Calculated properties

With HSE06 + spin-orbit coupling, we obtain for electron carriers in BaBiSe2F (P4/nmm, no. 129) a thermopower S with 1e+18 carriers/cm³ at 600 K of -428 uV/K, a thermopower S with 1e+19 carriers/cm³ at 600 K of -325 uV/K, a thermopower S with 1e+20 carriers/cm³ at 600 K of -134 uV/K and a thermopower S with 1e+21 carriers/cm³ at 600 K of -42 uV/K.

With r2SCAN + spin-orbit coupling, we obtain for electron carriers in PtSnS4 (C2/m, no. 12) a thermopower S with 1e+18 carriers/cm³ at 600 K of -731 uV/K, a thermopower S with 1e+19 carriers/cm³ at 600 K of -533 uV/K, a thermopower S with 1e+20 carriers/cm³ at 600 K of -337 uV/K and a thermopower S with 1e+21 carriers/cm³ at 600 K of -156 uV/K.

With HSE06 + spin-orbit coupling, we obtain for electrons in NaGaCr2O8 (C2/m) a thermopower S with 1e+18 carriers/cm³ at 600 K of -760 uV/K, a thermopower S with 1e+19 carriers/cm³ at 600 K of -561 uV/K, a thermopower S with 1e+20 carriers/cm³ at 600 K of -364 uV/K and a thermopower S with 1e+21 carriers/cm³ at 600 K of -172 uV/K.

With HSE06 + spin-orbit coupling, we obtain for electron carriers in La3YSc4O12 (Pm, no. 6) a thermopower S with 1e+18 carriers/cm³ at 600 K of -665 uV/K, a thermopower S with 1e+19 carriers/cm³ at 600 K of -467 uV/K, a thermopower S with 1e+20 carriers/cm³ at 600 K of -273 uV/K and a thermopower S with 1e+21 carriers/cm³ at 600 K of -112 uV/K.

Calculations on electron carriers in SrLaAlO4 (I4mm, no. 107) with HSE06 + spin-orbit coupling yield a thermopower S with 1e+18 carriers/cm³ at 600 K of -518 uV/K, a thermopower S with 1e+19 carriers/cm³ at 600 K of -322 uV/K and a thermopower S with 1e+20 carriers/cm³ at 600 K of -142 uV/K.

With HSE06 + spin-orbit coupling, we obtain for electron carriers in ordered SiSe1.5S0.5 (Cm, no. 8) a thermopower S with 1e+18 carriers/cm³ at 600 K of -574 uV/K, a thermopower S with 1e+19 carriers/cm³ at 600 K of -377 uV/K, a thermopower S with 1e+20 carriers/cm³ at 600 K of -189 uV/K and a thermopower S with 1e+21 carriers/cm³ at 600 K of -64 uV/K.

With HSE06 + spin-orbit coupling, we obtain for positive charge carriers (holes) in Sr2InNbO6 (P21/c, no. 14) a thermopower S with 1e+18 carriers/cm³ at 600 K of 831 uV/K, a thermopower S with 1e+19 carriers/cm³ at 600 K of 632 uV/K, a thermopower S with 1e+20 carriers/cm³ at 600 K of 434 uV/K and a thermopower S with 1e+21 carriers/cm³ at 600 K of 239 uV/K.

With HSE06 + spin-orbit coupling, we obtain for electron carriers in La4TiO4Se4 (C2/m, no. 12) a thermopower S with 1e+18 carriers/cm³ at 600 K of -645 uV/K, a thermopower S with 1e+19 carriers/cm³ at 600 K of -446 uV/K, a thermopower S with 1e+20 carriers/cm³ at 600 K of -245 uV/K and a thermopower S with 1e+21 carriers/cm³ at 600 K of -28 uV/K.

With HSE06 + spin-orbit coupling, we obtain for electron carriers in BiInF6 (R-3, no. 148) a thermopower S with 1e+18 carriers/cm³ at 600 K of -720 uV/K, a thermopower S with 1e+19 carriers/cm³ at 600 K of -521 uV/K, a thermopower S with 1e+20 carriers/cm³ at 600 K of -325 uV/K and a thermopower S with 1e+21 carriers/cm³ at 600 K of -141 uV/K.

Calculations on electron carriers in Li2SnTeO6 (Pnn2, no. 34) with HSE06 + spin-orbit coupling yield a thermopower S with 1e+18 carriers/cm³ at 600 K of -480 uV/K, a thermopower S with 1e+19 carriers/cm³ at 600 K of -286 uV/K and a thermopower S with 1e+20 carriers/cm³ at 600 K of -115 uV/K.

Calculations on holes in BaS3O9 (P21) with HSE06 + spin-orbit coupling (remark: The holes are so heavy that they may hop rather than move in bands, which the calculation assumes) yield a thermopower S with 1e+18 carriers/cm³ at 600 K of 798 uV/K, a thermopower S with 1e+19 carriers/cm³ at 600 K of 600 uV/K, a thermopower S with 1e+20 carriers/cm³ at 600 K of 401 uV/K and a thermopower S with 1e+21 carriers/cm³ at 600 K of 195 uV/K.

Calculations on positive charge carriers (holes) in ZnSnP14 (Pnma, no. 62) with r2SCAN + spin-orbit coupling (remark: The undoped crystal's own electrons and holes change the coefficient by 10 μV/K or more up to 10¹⁸ per cm³ at 900 K, and the second set's often at heavier doping and lower temperature too. Those values hang on the gap, and on giving electrons and holes the same relaxation time. r2SCAN usually makes a gap too narrow. In the DFT code and without spin-orbit coupling, HSE06 gives these bands a gap of 1.88 eV) yield a thermopower S with 1e+18 carriers/cm³ at 600 K of 696 uV/K, a thermopower S with 1e+19 carriers/cm³ at 600 K of 498 uV/K, a thermopower S with 1e+20 carriers/cm³ at 600 K of 302 uV/K and a thermopower S with 1e+21 carriers/cm³ at 600 K of 118 uV/K.

Calculations on positive charge carriers (holes) in SrYCuTeS2 (Cmcm, no. 63) with HSE06 + spin-orbit coupling yield a thermopower S with 1e+18 carriers/cm³ at 600 K of 583 uV/K, a thermopower S with 1e+19 carriers/cm³ at 600 K of 385 uV/K, a thermopower S with 1e+20 carriers/cm³ at 600 K of 189 uV/K and a thermopower S with 1e+21 carriers/cm³ at 600 K of 38 uV/K.

With r2SCAN + spin-orbit coupling, we obtain for positive charge carriers (holes) in AgIn3P2Se2 (P-4m2, no. 115) (remark: The undoped crystal's own electrons and holes change the coefficient by 10 μV/K or more up to 10¹⁸ per cm³ at 600 K and up to 10¹⁹ at 900 K, and the second set's often at heavier doping and lower temperature too. Those values, of which some even have their sign reversed, hang on the gap, and on giving electrons and holes the same relaxation time. r2SCAN usually makes a gap too narrow. HSE06 gives these bands a gap of 0.92 eV) a thermopower S with 1e+18 carriers/cm³ at 600 K of 322 uV/K, a thermopower S with 1e+19 carriers/cm³ at 600 K of 472 uV/K, a thermopower S with 1e+20 carriers/cm³ at 600 K of 287 uV/K and a thermopower S with 1e+21 carriers/cm³ at 600 K of 124 uV/K.

With HSE06 + spin-orbit coupling, we obtain for positive charge carriers (holes) in BaMgP2O7 (P21/c, no. 14) (remark: The holes are so heavy that they may hop rather than move in bands, which the calculation assumes) a thermopower S with 1e+18 carriers/cm³ at 600 K of 806 uV/K, a thermopower S with 1e+19 carriers/cm³ at 600 K of 607 uV/K, a thermopower S with 1e+20 carriers/cm³ at 600 K of 409 uV/K and a thermopower S with 1e+21 carriers/cm³ at 600 K of 212 uV/K.

Calculations on electron carriers in Al6Ge5 (R-3c, no. 167) with HSE06 + spin-orbit coupling yield a thermopower S with 1e+18 carriers/cm³ at 600 K of -645 uV/K, a thermopower S with 1e+19 carriers/cm³ at 600 K of -450 uV/K, a thermopower S with 1e+20 carriers/cm³ at 600 K of -258 uV/K and a thermopower S with 1e+21 carriers/cm³ at 600 K of -95 uV/K.